Within HSE06 on r²SCAN geometries, an O atom (bonded to 2 Ga and 1 Zn; 3.80 Å from the defect) at interstitial H (charge -1; as a hydroxyl; nearest metals Zn at 2.5 Å, In at 2.5 Å, In at 2.7 Å, Zn at 2.7 Å and Zn at 2.8 Å) in a-InGaZnO4 (cooling rate 270 K/ps) (remark: such values missed their lab check; a learned potential made the glass; the structure isn't a minimum in HSE06; it may ionize in a larger cell; metals trap two of the electrons, and in HSE06 such forms are almost never as stable as charge +1; includes a lasting rearrangement of the glass; the sign means little, as η is near 1) is found to have a quadrupole coupling C_Q of ¹⁷O of -4.32 MHz.